First-principles data

[r2SCAN meta-GGA] silicon nitride imide (Si2N3H) (Cmc21): theoretical least direct gap = 5.83 eV
[r2SCAN+U] K6Mn7Sb3O18 (P1): theoretical least direct gap = 1.02 eV
[HSE06 hybrid DFT] BaMgAsH (Pmn21): theoretical least direct gap = 2.63 eV
[HSE06 hybrid DFT] Tl2SnTe2 (Cm): theoretical least direct gap = 0.77 eV
[r2SCAN+rVV10] RbGdZnSe3 (Cmcm): theoretical least direct gap = 2.55 eV
[HSE06 hybrid DFT] CsNaS (Pnma): theoretical least direct gap = 3.56 eV, density = 3.49 g/cm³
[HSE06+D3] Hg4CdO5 (C2): theoretical least direct gap = 2.43 eV
[HSE06 hybrid DFT] Ag2La2MgTe5 (R3m): theoretical least direct gap = 2.17 eV
[r2SCAN+U] MnCr2O5 (C2/c): theoretical least direct gap = 0.79 eV
[GGA-PBE] Tb2SF4 (R-3m) (remark: 4f levels left out): theoretical least direct gap = 3.83 eV
[HSE06 hybrid DFT] KLiF2 (P4/mmm): theoretical least direct gap = 7.75 eV
[PBE+D3] Si2N2H3Cl13 (P1): theoretical least direct gap = 2.47 eV